* TiPt₂CuAl₂ (110) (P2/m, #10), film 3.8 angstroms in thickness: HSEsol (remark: doubtful) density of states within about 0.2 eV of the Fermi level 0.450 states/eV per atom
* La₂Sc₃ (112̄0) (R3̄m, #166), film 3.4 angstroms in thickness: r2SCAN+SOC density of states within about 0.2 eV of the Fermi level 2.714 states/eV per atom